an isolated pair of neutral He and Hf atoms, lowest electronic state found, relative to the separate atoms by scalar-relativistic ωB97M-V (remark: not checked against measurements; lacks spin-orbit coupling, which matters here) => V(r = 3.25 Å) 0.050 eV
an isolated pair of neutral Ba and Au atoms, lowest electronic state found, relative to the separate atoms by scalar-relativistic PBE0 (remark: not checked against measurements) => V(r = 1.5 Å) 38.14 eV, V(r = 1.6 Å) 24.51 eV, V(r = 1.8 Å) 9.594 eV, V(r = 2 Å) 2.766 eV, V(r = 2.2 Å) -0.388 eV, V(r = 2.4 Å) -1.862 eV
an isolated pair of neutral H and Au atoms, lowest electronic state found, relative to the separate atoms by scalar-relativistic r2SCAN (remark: not checked against measurements) => V(r = 0.7 Å) 38.87 eV, V(r = 0.8 Å) 20.85 eV, V(r = 0.9 Å) 10.44 eV, V(r = 1 Å) 4.289 eV, V(r = 1.1 Å) 0.651 eV, V(r = 1.2 Å) -1.452 eV
two-atom system of uncharged Cl and Se in free space, most stable electronic state found, E = 0 for the dissociated atoms by scalar-relativistic MP2 (remark: not checked against measurements) => V(r = 0.4 Å) 2096.0 eV, V(r = 0.45 Å) 1550.6 eV, V(r = 0.5 Å) 1142.4 eV, V(r = 0.6 Å) 627.5 eV, V(r = 0.7 Å) 374.1 eV, V(r = 0.8 Å) 238.8 eV
two-atom system of uncharged Ge and Ta in free space, most stable electronic state found, E = 0 for the dissociated atoms by scalar-relativistic CCSD(T) (remark: not checked against measurements; lacks spin-orbit coupling, which matters here) => V(r = 1 Å) 176.2 eV, V(r = 1.1 Å) 111.1 eV, V(r = 1.2 Å) 70.58 eV, V(r = 1.3 Å) 45.08 eV, V(r = 1.4 Å) 28.87 eV, V(r = 1.5 Å) 18.20 eV
two-atom system of uncharged Ar and Ni in free space, most stable electronic state found, E = 0 for the dissociated atoms by scalar-relativistic Hartree-Fock (remark: not checked against measurements) => V(r = 1.8 Å) 4.522 eV, V(r = 2 Å) 2.636 eV, V(r = 2.2 Å) 1.654 eV, V(r = 2.4 Å) 1.088 eV, V(r = 2.6 Å) 0.727 eV, V(r = 2.8 Å) 0.485 eV
an isolated pair of neutral As and W atoms, lowest electronic state found, relative to the separate atoms by scalar-relativistic r2SCAN (remark: not checked against measurements; lacks spin-orbit coupling, which matters here) => V(r = 1 Å) 186.5 eV, V(r = 1.1 Å) 118.5 eV, V(r = 1.2 Å) 75.91 eV, V(r = 1.3 Å) 48.60 eV, V(r = 1.4 Å) 30.35 eV, V(r = 1.5 Å) 17.88 eV
two-atom system of uncharged In and Sn in free space, most stable electronic state found, E = 0 for the dissociated atoms by scalar-relativistic Hartree-Fock (remark: not checked against measurements) => V(r = 2.4 Å) -0.227 eV
an isolated pair of neutral Zn and Nb atoms, lowest electronic state found, relative to the separate atoms by scalar-relativistic ωB97M-V (remark: not checked against measurements) => V(r = 0.7 Å) 575.9 eV, V(r = 0.8 Å) 335.4 eV, V(r = 0.9 Å) 206.0 eV, V(r = 1 Å) 130.9 eV, V(r = 1.1 Å) 84.53 eV, V(r = 1.2 Å) 55.15 eV
two-atom system of uncharged Xe and Pb in free space, most stable electronic state found, E = 0 for the dissociated atoms by scalar-relativistic LDA (remark: not checked against measurements) => V(r = 0.9 Å) 605.8 eV, V(r = 1 Å) 386.4 eV, V(r = 1.1 Å) 250.8 eV
two-atom system of uncharged P and Ag in free space, most stable electronic state found, E = 0 for the dissociated atoms by scalar-relativistic PBE0 (remark: not checked against measurements) => V(r = 1.2 Å) 40.72 eV, V(r = 1.3 Å) 25.73 eV, V(r = 1.4 Å) 16.10 eV, V(r = 1.5 Å) 9.775 eV, V(r = 1.6 Å) 5.575 eV, V(r = 1.8 Å) 0.955 eV
two-atom system of uncharged F and V in free space, most stable electronic state found, E = 0 for the dissociated atoms by scalar-relativistic MP2 (remark: not checked against measurements) => V(r = 0.125 Å) 10249.5 eV, V(r = 0.15 Å) 7468.3 eV, V(r = 0.25 Å) 2659.7 eV, V(r = 0.3 Å) 1765.8 eV, V(r = 0.35 Å) 1239.3 eV, V(r = 0.4 Å) 897.1 eV
an isolated pair of neutral Rb and Ba atoms, lowest electronic state found, relative to the separate atoms by scalar-relativistic LDA (remark: not checked against measurements) => V(r = 0.35 Å) 8029.3 eV, V(r = 0.4 Å) 5492.3 eV, V(r = 0.45 Å) 3912.5 eV, V(r = 0.5 Å) 2894.4 eV, V(r = 0.6 Å) 1685.1 eV, V(r = 0.7 Å) 996.8 eV
two-atom system of uncharged Li and Ni in free space, most stable electronic state found, E = 0 for the dissociated atoms by scalar-relativistic ωB97M-V (remark: not checked against measurements) => V(r = 1.3 Å) 3.170 eV, V(r = 1.4 Å) 1.678 eV, V(r = 1.5 Å) 0.593 eV, V(r = 1.6 Å) -0.190 eV, V(r = 1.8 Å) -1.158 eV
two-atom system of uncharged Ar and Te in free space, most stable electronic state found, E = 0 for the dissociated atoms by scalar-relativistic Hartree-Fock (remark: not checked against measurements) => V(r = 3.25 Å) 0.220 eV, V(r = 3.5 Å) 0.105 eV
two-atom system of uncharged Fe and Lu in free space, most stable electronic state found, E = 0 for the dissociated atoms by scalar-relativistic Hartree-Fock (remark: not checked against measurements) => V(r = 1.3 Å) 33.13 eV, V(r = 1.4 Å) 22.43 eV, V(r = 1.5 Å) 15.65 eV, V(r = 1.6 Å) 11.33 eV, V(r = 1.8 Å) 6.357 eV, V(r = 2 Å) 3.356 eV
two-atom system of uncharged Pd and Ba in free space, most stable electronic state found, E = 0 for the dissociated atoms by scalar-relativistic CCSD(T) (remark: not checked against measurements; less sure, as one determinant describes the pair poorly) => V(r = 0.8 Å) 702.0 eV
two-atom system of uncharged Si and Ba in free space, most stable electronic state found, E = 0 for the dissociated atoms by scalar-relativistic ωB97M-V (remark: not checked against measurements) => V(r = 0.25 Å) 8179.4 eV, V(r = 0.3 Å) 5448.4 eV, V(r = 0.35 Å) 3718.8 eV, V(r = 0.4 Å) 2601.2 eV, V(r = 0.45 Å) 1883.8 eV, V(r = 0.5 Å) 1409.8 eV
an isolated pair of neutral Li and Cr atoms, lowest electronic state found, relative to the separate atoms by scalar-relativistic Hartree-Fock (remark: not checked against measurements) => V(r = 0.3 Å) 704.6 eV, V(r = 0.35 Å) 481.4 eV, V(r = 0.4 Å) 340.7 eV, V(r = 0.45 Å) 249.3 eV, V(r = 0.5 Å) 188.1 eV, V(r = 0.6 Å) 114.5 eV
two-atom system of uncharged Fe and La in free space, most stable electronic state found, E = 0 for the dissociated atoms by scalar-relativistic MP2 (remark: not checked against measurements; less sure, as one determinant describes the pair poorly) => V(r = 2 Å) -1.180 eV
two-atom system of uncharged H and Zn in free space, most stable electronic state found, E = 0 for the dissociated atoms by scalar-relativistic r2SCAN (remark: not checked against measurements) => V(r = 0.25 Å) 407.2 eV, V(r = 0.3 Å) 261.9 eV, V(r = 0.35 Å) 174.9 eV, V(r = 0.4 Å) 121.1 eV, V(r = 0.45 Å) 86.52 eV, V(r = 0.5 Å) 63.48 eV
two-atom system of uncharged Al and K in free space, most stable electronic state found, E = 0 for the dissociated atoms by scalar-relativistic CCSD(T) (remark: not checked against measurements) => V(r = 0.9 Å) 113.9 eV, V(r = 1 Å) 80.25 eV, V(r = 1.1 Å) 54.93 eV, V(r = 1.2 Å) 37.42 eV, V(r = 1.3 Å) 25.71 eV, V(r = 1.4 Å) 17.95 eV
two-atom system of uncharged Mn and I in free space, most stable electronic state found, E = 0 for the dissociated atoms by scalar-relativistic MP2 (remark: not checked against measurements) => V(r = 2.2 Å) -1.486 eV
an isolated pair of neutral Mo and Ta atoms, lowest electronic state found, relative to the separate atoms by scalar-relativistic Hartree-Fock (remark: not checked against measurements; lacks spin-orbit coupling, which matters here) => V(r = 1.8 Å) 4.930 eV, V(r = 2 Å) 2.382 eV
an isolated pair of neutral Xe and La atoms, lowest electronic state found, relative to the separate atoms by scalar-relativistic MP2 (remark: not checked against measurements; less sure, as one determinant describes the pair poorly) => V(r = 1.1 Å) 245.6 eV, V(r = 1.4 Å) 93.08 eV
an isolated pair of neutral Mg and K atoms, lowest electronic state found, relative to the separate atoms by scalar-relativistic LDA (remark: not checked against measurements) => V(r = 0.125 Å) 11397.5 eV, V(r = 0.15 Å) 8328.3 eV, V(r = 0.2 Å) 4817.3 eV, V(r = 0.25 Å) 3022.5 eV, V(r = 0.3 Å) 2036.5 eV, V(r = 0.35 Å) 1460.5 eV
two-atom system of uncharged Co and Cu in free space, most stable electronic state found, E = 0 for the dissociated atoms by scalar-relativistic CCSD(T) (remark: not checked against measurements) => V(r = 1.6 Å) 3.578 eV, V(r = 1.8 Å) 0.342 eV, V(r = 2 Å) -0.894 eV
two-atom system of uncharged Be and Mn in free space, most stable electronic state found, E = 0 for the dissociated atoms by scalar-relativistic PBE0 (remark: not checked against measurements) => V(r = 0.1 Å) 7329.1 eV, V(r = 0.125 Å) 5143.7 eV, V(r = 0.15 Å) 3788.2 eV, V(r = 0.2 Å) 2222.6 eV, V(r = 0.25 Å) 1384.7 eV, V(r = 0.3 Å) 904.2 eV
two-atom system of uncharged Ar and Se in free space, most stable electronic state found, E = 0 for the dissociated atoms by scalar-relativistic ωB97M-V (remark: not checked against measurements) => V(r = 3 Å) 0.098 eV, V(r = 3.25 Å) 0.019 eV
two-atom system of uncharged B and Kr in free space, most stable electronic state found, E = 0 for the dissociated atoms by scalar-relativistic CCSD(T) (remark: not checked against measurements) => V(r = 0.4 Å) 788.9 eV, V(r = 0.45 Å) 572.8 eV, V(r = 0.5 Å) 425.5 eV, V(r = 0.6 Å) 251.3 eV, V(r = 0.7 Å) 159.8 eV, V(r = 0.8 Å) 104.9 eV
an isolated pair of neutral F atoms, lowest electronic state found, relative to the separate atoms by scalar-relativistic r2SCAN (remark: not checked against measurements) => V(r = 0.7 Å) 56.52 eV, V(r = 0.8 Å) 28.64 eV, V(r = 0.9 Å) 13.72 eV, V(r = 1 Å) 5.740 eV, V(r = 1.1 Å) 1.536 eV, V(r = 1.2 Å) -0.565 eV
two-atom system of uncharged Na and Hf in free space, most stable electronic state found, E = 0 for the dissociated atoms by scalar-relativistic MP2 (remark: not checked against measurements; lacks spin-orbit coupling, which matters here) => V(r = 1.5 Å) 13.36 eV, V(r = 1.6 Å) 9.501 eV, V(r = 1.8 Å) 5.179 eV, V(r = 2 Å) 3.062 eV, V(r = 2.2 Å) 1.754 eV, V(r = 2.8 Å) 0.040 eV